First-principles data

At the PBEsol on r²SCAN+rVV10 geometries level, a substrate-free HfO2 film with a thickness of 8 cation layers, cut parallel to the (011) plane of the polar Pca21 crystal (polar axis c, 1×2 cell, with 3 × (OH⁻ added on the positive face and H⁺ added on the negative face) per 74 Å² cell) (remark: not checked against measurements) shows a ΔE_bulk of the parent phase relative to the m-phase (P21/c) of 60.0 meV per cation.